Compound  Functional  Remark  Result
trigonal La2O3(01-11) covered by orthorhombic W2C(101)  r2SCAN+rVV10  this method failed a lab check: work of separation  ideal work of separation 1.99 J/m^2
tetragonal ZrO2(100) covered by hexagonal NiAs(10-10)  r2SCAN+rVV10  this method failed a lab check: work of separation  ideal work of separation 0.72 J/m^2
trigonal CaSb2O6(10-11) covered by rhombohedral Sr2NI(0001)  r2SCAN+rVV10  -  ideal work of separation 0.26 J/m^2; shortest distance across the interface 3.18 Å; interface dipole potential step ΔV -0.54 eV
CoAl(110) coating on Sb2O3(100) (valentinite structure)  r2SCAN+rVV10  this method failed its lab check  ideal work of separation 0.86 J/m^2; work of adhesion (lesser of the work of separation and twice the metal surface energy) 0.86 J/m^2; wetting angle 133 degrees
TiAl(101) coating on SrF2(111) (fluorite structure)  r2SCAN+rVV10  this method failed a lab check: a work of adhesion's change between two substrates  ideal work of separation 0.68 J/m^2; work of adhesion (lesser of the work of separation and twice the metal surface energy) 0.68 J/m^2; wetting angle 132 degrees
Cu(111) coating on NiGe(210) (MnP structure)  r2SCAN+rVV10  -  ideal work of separation 2.53 J/m^2; work of adhesion (lesser of the work of separation and twice the metal surface energy) 2.53 J/m^2; wetting angle 69 degrees; interfacial separation 1.63 Å
Fm-3m SnF3(111) on R-3m Sb2Te2Se(0001)  r2SCAN+rVV10  -  ideal work of separation 0.17 J/m^2; shortest distance across the interface 2.99 Å; interface dipole potential step ΔV 0.87 eV
P-3m1 PtSe2(0001) on Pm-3m ZrIr3(111)  r2SCAN+rVV10  -  ideal work of separation 1.85 J/m^2; shortest distance across the interface 2.43 Å; contact potential difference (CPD) 0.14 eV
1T-PtTe2(0001) covered by cubic LaPt2(111)  r2SCAN+rVV10  -  ideal work of separation 1.64 J/m^2; shortest distance across the interface 2.49 Å; contact potential difference (CPD) -0.48 eV
cubic SiC2N4(111) covered by orthorhombic SrCaGe(001)  r2SCAN+rVV10  -  ideal work of separation 1.45 J/m^2; shortest distance across the interface 2.29 Å; interface dipole potential step ΔV -0.61 eV
monoclinic TiS3(101) covered by chalcopyrite CaGeN2(100)  r2SCAN+rVV10  -  ideal work of separation 1.29 J/m^2; shortest distance across the interface 1.69 Å; interface dipole potential step ΔV -0.17 eV
cubic CdTe(110) covered by orthorhombic CaTiO3(001)  r2SCAN+rVV10  -  ideal work of separation 0.46 J/m^2; shortest distance across the interface 2.21 Å
orthorhombic Ba3P4(100) covered by cubic HfO2(111)  r2SCAN+rVV10  -  ideal work of separation 0.64 J/m^2; shortest distance across the interface 2.54 Å; interface dipole potential step ΔV -0.38 eV
orthorhombic PtF4(100) covered by rhombohedral ZnPtF6(01-12)  r2SCAN+rVV10  -  ideal work of separation 0.68 J/m^2; shortest distance across the interface 2.00 Å; interface dipole potential step ΔV -2.66 eV
fcc Pt(111) covered by monoclinic Pt6Si5(001)  r2SCAN+rVV10  -  ideal work of separation 4.33 J/m^2; shortest distance across the interface 2.29 Å; contact potential difference (CPD) -0.83 eV
P-6m2 WN(0001) on Pm-3m TaIr3(111)  r2SCAN+rVV10  -  ideal work of separation 7.31 J/m^2; shortest distance across the interface 2.66 Å; contact potential difference (CPD) 0.01 eV
trigonal Mg4Ta2O9(0001) covered by trigonal ZrSe2(0001)  r2SCAN+rVV10  -  ideal work of separation 0.37 J/m^2; shortest distance across the interface 2.87 Å; interface dipole potential step ΔV -0.04 eV
C2/m CuAl(001) on Fm-3m Rh(100)  r2SCAN+rVV10  -  ideal work of separation 4.58 J/m^2; shortest distance across the interface 2.38 Å; contact potential difference (CPD) -1.22 eV
tetragonal InGaAs2(100) [zincblende (110)] covered by tetragonal HgI2(001)  r2SCAN+rVV10  -  ideal work of separation 0.19 J/m^2; shortest distance across the interface 3.68 Å; interface dipole potential step ΔV 0.00 eV
cubic SrSe(100) covered by orthorhombic CaB2O4(101)  r2SCAN+rVV10  -  ideal work of separation 0.59 J/m^2; shortest distance across the interface 2.57 Å; interface dipole potential step ΔV -0.10 eV
hexagonal WSe2(0001) covered by orthorhombic Ag2SO4(001)  r2SCAN+rVV10  -  ideal work of separation 0.44 J/m^2; shortest distance across the interface 3.03 Å; interface dipole potential step ΔV 0.80 eV
cubic CsH(100) covered by tetragonal ScPO4(110)  r2SCAN+rVV10  -  ideal work of separation 0.77 J/m^2; shortest distance across the interface 1.89 Å; interface dipole potential step ΔV 2.63 eV
P42/mnm Ti2N(111) on R-3m Ba3V2O8(01-15)  r2SCAN+rVV10  this method failed a lab check: work of separation  ideal work of separation 2.05 J/m^2
Tl(0001) coating on Si-ended CoSi(111) (FeSi structure)  r2SCAN+rVV10  -  ideal work of separation 1.72 J/m^2; work of adhesion (lesser of the work of separation and twice the metal surface energy) 0.94 J/m^2; wetting angle 0 degrees; interfacial separation 1.79 Å
Pnma NiGe(101) on F-43m TaRuSb(110)  r2SCAN+rVV10  this method failed a lab check: work of separation  ideal work of separation 3.04 J/m^2
trigonal SnSe2(0001) covered by tetragonal HgCdTe2(001) [zincblende (100)]  r2SCAN+rVV10  -  ideal work of separation 0.24 J/m^2; shortest distance across the interface 3.26 Å; interface dipole potential step ΔV -0.24 eV
cubic ScNiSb(110) covered by cubic SrO(100)  r2SCAN+rVV10  -  ideal work of separation 0.94 J/m^2; shortest distance across the interface 2.02 Å; interface dipole potential step ΔV -2.63 eV
triclinic HfZrO4(001) [baddeleyite (001)] covered by orthorhombic SrH2(100)  r2SCAN+rVV10  -  ideal work of separation 2.10 J/m^2; shortest distance across the interface 1.95 Å; interface dipole potential step ΔV -1.09 eV
cubic InSb(110) covered by tetragonal Ga2AsP(100) [zincblende (110)]  r2SCAN+rVV10  -  ideal work of separation 0.71 J/m^2; shortest distance across the interface 2.57 Å; interface dipole potential step ΔV 0.35 eV
tetragonal BaMoO4(001) covered by bcc Ta(111)  r2SCAN+rVV10  this method failed a lab check: work of separation  ideal work of separation 2.22 J/m^2
Ru(0001) coating on CeO2(110) (fluorite structure)  r2SCAN+rVV10  this method failed a lab check: a work of adhesion's change between two substrates  ideal work of separation 1.80 J/m^2; work of adhesion (lesser of the work of separation and twice the metal surface energy) 1.80 J/m^2; wetting angle 116 degrees
rhombohedral BaTiO3(11-20) covered by cubic Ba3SnO(110)  r2SCAN+rVV10  this method failed a lab check: work of separation  ideal work of separation 0.76 J/m^2